* AuAl2 (purple plague) (Fm-3m), Cu in solid solution, element-rich limits at μi = μi(pure element) or where a vacancy formation energy reaches zero, other compounds neglected: DFT (r2SCAN) (remark: this method missed its lab check; this route is in doubt) activation energy for Al-vacancy-mediated diffusion at equilibrium under Au-rich conditions, referenced to the most stable site 2.17 eV, equilibrium activation energy for diffusion by the Al vacancy mechanism, relative to its most stable site (Al-rich limit) 4.54 eV
* RhAl (rhodium aluminide) (Pm-3m), Nb in solid solution, element-rich limits at μi = μi(pure element) or where a vacancy formation energy reaches zero, other compounds neglected: PBEsol on r2SCAN geometries (remark: the same calculation in r2SCAN missed its lab check) activation energy for Al-vacancy-mediated diffusion at equilibrium under Rh-rich conditions, referenced to the most stable site 2.86 eV, equilibrium activation energy for diffusion by the Al vacancy mechanism, relative to its most stable site (Al-rich limit) 5.72 eV
* NbAl3 (niobium trialuminide) (I4/mmm), Sc in solid solution, element-rich limits at μi = μi(pure element) or where a vacancy formation energy reaches zero, other compounds neglected: optB86b-vdW on r2SCAN geometries (remark: the same calculation in r2SCAN missed its lab check) activation energy for Al-vacancy-mediated diffusion at equilibrium under Nb-rich conditions, referenced to the most stable site 2.76 eV, equilibrium activation energy for diffusion by the Al vacancy mechanism, relative to its most stable site (Al-rich limit) 5.10 eV
* TiAl3 (titanium trialuminide) (I4/mmm), Rh in solid solution, element-rich limits at μi = μi(pure element) or where a vacancy formation energy reaches zero, other compounds neglected: DFT (r2SCAN) (remark: this method missed its lab check; this route is in doubt) activation energy for Al-vacancy-mediated diffusion at equilibrium under Ti-rich conditions, referenced to the most stable site 2.90 eV, equilibrium activation energy for diffusion by the Al vacancy mechanism, relative to its most stable site (Al-rich limit) 5.09 eV